Simulation summary

| Compound | Symmetry | Case | Functional | Remark | Result |
|---|---|---|---|---|---|
| monoclinic TeAsCl | C2/m | - | PET-OMat-S+D3(BJ) (machine-learned potential) | - | volume 26.3 Å³ per atom |
| tetragonal PtRhNiAl$_3$ | P4mm | uniaxial strain ε = -1.2% along [110] | DFT (r2SCAN) | - | volume 13.1 Å³ per atom |
| rhombohedral Al$_4$Nb$_3$C$_6$ | R$\bar{3}$m | - | DFT-PBEsol | - | formation energy from the elements -0.29 eV atom⁻¹ |
| triclinic PdTe$_2$Br$_6$ | P$\bar{1}$ | - | DFT (LDA) | doubtful | reciprocal of the direction-averaged inverse hole effective mass 1.712 m_e |
| monoclinic AgCu$_2$AsSe$_3$S | Cm | - | hybrid DFT (HSE06) | - | calculated E$_{gap}$ 0.57 eV |
| tetragonal Sc$_4$Sb$_2$PTe | P4/mmm | - | PET-OMAD-S (machine-learned potential) | without LO-TO splitting | top zone-centre optical mode 260 cm⁻¹ |
| CsHg2GaTe4 | I222 | - | DFT-PBEsol | - | reciprocal of the direction-averaged inverse hole effective mass 0.737 m_e; G$_H$ 7.25 GPa; Hill Young's modulus E$_H$ 18.63 GPa; Poisson's ratio (Voigt–Reuss–Hill average) 0.284; polycrystalline longitudinal sound velocity 1.968 km s⁻¹ |
| tetragonal LaRhSiP | P4/nmm | - | DFT (r2SCAN) | - | elastic stiffness c33 166.7 GPa; elastic stiffness c44 44.65 GPa; Poisson's ratio (Voigt–Reuss–Hill average) 0.264; polycrystalline longitudinal sound velocity 5.448 km s⁻¹; speed of sound (shear waves, polycrystal) 3.087 km s⁻¹; Debye temperature (elastic) 376.4 K |
| orthorhombic Cu$_6$GaSb | Pmm2 | P = 5 GPa | DFT (r2SCAN) | - | maximum first-shell bond length around gallium 2.703 angstrom; relative volume variation -3.569 % |
| trigonal Hg$_3$Zn$_3$Se$_5$Te | P3m1 | - | SevenNet-l3i5 (machine-learned potential) | without LO-TO splitting | top zone-centre optical mode 196 cm⁻¹ |
| C6N6Te3 | P21/m | on the lattice of C6N6Se3 | r2SCAN+D3(BJ) | doubtful: the k-points may have missed a band edge, or a crossing of bands | calculated E$_{gap}$ 0.40 eV |
| tetragonal LaCuNb$_2$O$_7$Cl | P4/mmm | - | DFT (r2SCAN) | - | net magnetization 0.08 μB per atom |
| MnPdSb4 | P2/m | spins 90° spiral | DFT-PBEsol | doubtful | energy difference ΔE with respect to the FM-initialised solution 13.01 meV per Mn atom |
| trigonal SnGe$_2$STe$_2$ | P$\bar{3}$m1 | - | DFT (r2SCAN) | - | volume 25.8 Å³ per atom |
| tetragonal LaFeSi | P4/nmm | +3% (100) biaxial strain | DFT (r2SCAN) | - | volume 21.0 Å³ per atom |
| tetragonal Ba$_2$CuO$_2$F$_2$ | I4/mmm | - | TM | - | DOS near E$_F$ (about ±0.2 eV) 0.107 states/eV per atom |